amorphous In-Ga-Zn oxide (In:Ga:Zn = 3:1:1), O atom (bonded to 2 In, 1 Ga and 1 Zn; 2.55 Å from the defect) at an O vacancy with one H 2.9 Å away (charge -1; as H on metal; the missing O was bonded to 2 In, 1 Ga and 1 Zn; the metals nearest to the vacant site are Ga at 1.4 Å, In at 2.0 Å, In at 2.2 Å, Zn at 2.4 Å and Ga at 3.2 Å) by LAK on r²SCAN geometries (remark: such values missed their lab check; a learned potential made the glass; the structure isn't a minimum in HSE06; it may ionize in a larger cell; metals trap two of the electrons, and in HSE06 such forms are almost never as stable as charge +1) → ¹⁷O quadrupole coupling constant (C_Q) 2.28 MHz
amorphous In-Ga mixed oxide with a molar In-to-Ga ratio of 1:2, O atom (bonded to 1 In and 2 Ga; 3.80 Å from the defect) at an O vacancy (charge 0; the missing O was bonded to 2 In and 1 Ga; nearest metals Ga at 1.6 Å, In at 1.7 Å, In at 2.7 Å, In at 2.9 Å and Ga at 3.4 Å) by r2SCAN (remark: such values missed their lab check; a learned potential made the glass) → ¹⁷O quadrupole coupling constant (C_Q) 4.96 MHz, quadrupolar asymmetry parameter η_Q 0.33
amorphous In-Ga-Zn-O (In:Ga:Zn = 3:2:1), O atom (bonded to 3 In; 3.15 Å from the defect) at interstitial H (charge -1; as H on metal; nearest metals In at 1.8 Å, In at 2.2 Å, Zn at 2.8 Å, In at 3.2 Å and Ga at 3.4 Å) by HSE06 on r²SCAN geometries (remark: such values missed their lab check; a learned potential made the glass; usually not the lowest form at this charge) → ¹⁷O quadrupole coupling constant (C_Q) 6.13 MHz
amorphous In-Zn mixed oxide with a molar In-to-Zn ratio of 2:1, O atom (bonded to 3 In at 2.07 to 2.16 Å), non-defective cell, melt-quench realization 8 by r2SCAN (remark: such values missed their lab check; a learned potential made the glass) → ¹⁷O quadrupole coupling constant (C_Q) 3.80 MHz, quadrupolar asymmetry parameter η_Q 0.49
amorphous In-Ga mixed oxide with a molar In-to-Ga ratio of 2:1, O atom (bonded to 3 In and 1 Ga at 1.87 to 2.43 Å), non-defective cell, melt-quench realization 8 by HSE06 on r²SCAN geometries (remark: such values missed their lab check; a learned potential made the glass) → ¹⁷O quadrupole coupling constant (C_Q) -3.09 MHz
amorphous In-Ga-Zn-O (In:Ga:Zn = 2:1:2), O atom (bonded to 1 In, 1 Ga and 2 Zn; to 1 In and 2 Zn without the defect; 3.21 Å from the defect) at interstitial H (charge +1; as a hydroxyl; nearest metals Zn at 2.4 Å, Zn at 2.5 Å, Zn at 2.5 Å, In at 2.6 Å and In at 3.0 Å) by LAK on r²SCAN geometries (remark: such values missed their lab check; a learned potential made the glass; includes a lasting rearrangement of the glass) → ¹⁷O quadrupole coupling constant (C_Q) 3.64 MHz
amorphous In-Ga mixed oxide with a molar In-to-Ga ratio of 1:5, O atom (bonded to 3 Ga; 2.71 Å from the defect) at interstitial H (charge +1; as a hydroxyl; nearest metals Ga at 2.4 Å, Ga at 2.6 Å, Ga at 2.7 Å, In at 2.8 Å and In at 2.9 Å) by r2SCAN (remark: such values missed their lab check; a learned potential made the glass) → ¹⁷O quadrupole coupling constant (C_Q) 4.69 MHz, quadrupolar asymmetry parameter η_Q 0.57
amorphous In-Ga-Zn-O (In:Ga:Zn = 5:1:3), O atom (bonded to 1 Ga and 3 Zn at 1.87 to 2.11 Å), non-defective cell, melt-quench realization 5 by HSE06 on r²SCAN geometries (remark: such values missed their lab check; a learned potential made the glass; the sign means little, as η is near 1) → ¹⁷O quadrupole coupling constant (C_Q) -2.90 MHz
amorphous Ga-Zn mixed oxide with a molar Ga-to-Zn ratio of 1:1, O atom (bonded to 2 Ga and 1 Zn; 3.16 Å from the defect) at an O vacancy (charge +2; the missing O was bonded to 2 Ga and 1 Zn; nearest metals Ga at 2.0 Å, Ga at 2.1 Å, Zn at 2.1 Å, Ga at 2.2 Å and Ga at 3.2 Å) by LAK on r²SCAN geometries (remark: such values missed their lab check; a learned potential made the glass; includes a lasting rearrangement of the glass) → ¹⁷O quadrupole coupling constant (C_Q) 4.83 MHz
amorphous In-Ga-Zn oxide (In:Ga:Zn = 1:3:6), O atom (bonded to 2 In and 1 Zn at 1.91 to 2.08 Å), defect-free, quenched sample 8 by HSE06 on r²SCAN geometries (remark: such values missed their lab check; a learned potential made the glass) → ¹⁷O quadrupole coupling constant (C_Q) 4.88 MHz
amorphous Ga-Zn mixed oxide with a molar Ga-to-Zn ratio of 2:1, O atom (bonded to 2 Ga and 1 Zn; 3.41 Å from the defect) at an O vacancy (charge 0; the missing O was bonded to 3 Ga; nearest metals Ga at 1.4 Å, Ga at 1.9 Å, Ga at 2.7 Å, Zn at 3.2 Å and Ga at 3.5 Å) by LAK on r²SCAN geometries (remark: such values missed their lab check; a learned potential made the glass) → ¹⁷O quadrupole coupling constant (C_Q) 4.67 MHz
amorphous In-Ga-Zn-O (In:Ga:Zn = 5:1:6), O atom (bonded to 1 In, 1 Ga and 2 Zn; 2.98 Å from the defect) at an O vacancy (charge 0; the missing O was bonded to 4 Zn; nearest metals Zn at 1.6 Å, Zn at 1.6 Å, Zn at 1.7 Å, Zn at 2.1 Å and Ga at 3.5 Å) by LAK on r²SCAN geometries (remark: such values missed their lab check; a learned potential made the glass) → ¹⁷O quadrupole coupling constant (C_Q) 1.99 MHz